| Formula | Space group | System | Theory | Remark | ¹⁷O HFC principal value Aii (lowest in magnitude) [MHz] | Principal component of A(¹⁷O) with the second-largest magnitude [MHz] | ¹⁷O HFC principal value Aii (greatest in magnitude) [MHz] | Core correction A1c to the ¹⁷O Fermi-contact hyperfine coupling [MHz] |
|---|---|---|---|---|---|---|---|---|
| monoclinic HfO2 | - | (W(Hf)–Sn(Hf)) defect complex, charge -2, spin 1, about C1 symmetry, nucleus: O with 3 Hf at 2.08 to 2.35 Å and 1 W at 2.21 Å, 2.21 Å from the atom with the most spin | HSE06 | - | 0.54 | 3.07 | -4.99 | 0.70 |
| quartz (SiO2) | P3221 | (Zr(Si)–S(O)) defect complex, charge -1, spin 1/2, about C1 symmetry, nucleus: O with 2 Si at 1.61 to 1.62 Å, 3.49 Å from the atom with the most spin | HSE06 | - | -10.6 | -10.7 | -13.2 | 0.29 |
| alpha-Al2O3 | - | (Hf(Al)–Ca(Al)) defect complex, charge +1, spin 1/2, about C1 symmetry, nucleus: O with 3 Al at 1.86 to 1.94 Å, 1 O at 2.12 Å and 1 Ca at 2.13 Å, 2.12 Å from the atom with the most spin | HSE06 | - | 1.08 | 1.61 | -218 | 60.9 |
| monoclinic ZrO2 | P21/c | Bi(Zr) center, charge 0, spin 1/2, about C1 symmetry, nucleus: O with 2 Zr at 2.07 to 2.09 Å and 1 Bi at 2.20 Å, 2.2 Å from the atom with the most spin | HSE06 | this charge is never the stable one | -1.25 | -1.44 | -40.7 | 11.0 |
| MgO | Fm-3m | Sc on Mg's site next to Ti on Mg's site, charge 0, spin 3/2, about C2v symmetry, nucleus: O with 6 Mg at 2.08 to 2.11 Å, 4.7 Å from the atom with the most spin, mean of 2 alike | HSE06 | - | -0.41 | -0.42 | -0.79 | 0.02 |
| hafnon (HfSiO4) | - | (Y(Hf)–N(O)) defect complex, charge 0, spin 1, about Cs symmetry, nucleus: O with 1 Si at 1.60 Å and 2 Hf at 2.12 to 2.27 Å, 2.7 Å from the atom with the most spin, mean of 2 alike | HSE06 | - | 0.83 | 1.27 | -7.85 | 2.38 |
| ordered Hf0.5Zr0.5O2 | Pc | W(Hf) center, polar orthorhombic phase, Hf and Zr in alternate (001) planes, charge 0, spin 1, about C1 symmetry, nucleus: O with 1 W at 2.04 Å, 1 Hf at 2.13 Å and 1 Zr at 2.16 Å, 2.04 Å from the atom with the most spin | HSE06 | - | 0.95 | -1.45 | 6.91 | 1.83 |
| monoclinic Ga2O3 | - | (In(Ga)–Fe(Ga)) defect complex, charge +1, spin 2, on the Ga site with 6 O at a mean 2.00 Å and the Ga site with 6 O at a mean 2.00 Å, about C1 symmetry, nucleus: O with 1 Fe at 1.82 Å, 1 Ga at 1.89 Å and 1 In at 2.17 Å, 1.82 Å from the atom with the most spin | HSE06 | the ground state is unsure | 1.86 | -9.37 | -14.3 | 0.94 |
| cubic In2O3 | - | (v(In)–W(In)) defect complex, charge +1, spin 1/2, on the In site with 6 O at a mean 2.18 Å and the In site with 6 O at a mean 2.19 Å, about C1 symmetry, nucleus: O with 4 In at 2.16 to 2.22 Å, 2.66 Å from the atom with the most spin | HSE06 | this charge is never the stable one | 3.29 | 3.62 | -27.6 | 8.58 |